Simulation summary

Ni4CuRhAl8 [Cmmm]; r2SCAN+rVV10 (remark: doubtful: it includes the strain energy of another functional's geometry); alloy formation enthalpy from the I4/mmm parent compounds Ni₂CuAl₄ and Ni₂RhAl₄: 16.80 meV per atom